Within r²SCAN, quadruple perovskite Cu3Mn4O12Tm is found to have a TC (4f magnetic moments excluded) of 305 K, a TMF (4f moments excluded) of 346 K, a θCW without 4f moments of 346 K, a magnon bandwidth of 90 meV, a spin-wave stiffness coefficient of 340 meV Å² and an exchange constant A of 7.2 pJ/m.